Simulation summary

[PBEsol] bismuth selenochloride (BiSeCl) in No. 62, (001) slab, 15.0 Å film: mean nearest-neighbor separation = 2.810 angstrom, geometric slab thickness excluding atomic radii = 14.39 angstrom, shortest nearest-neighbor distance = 2.686 angstrom
[rev-vdW-DF2] Ni2SbPS6 in P31m: largest atomic spin magnetic moment = 0.552 μB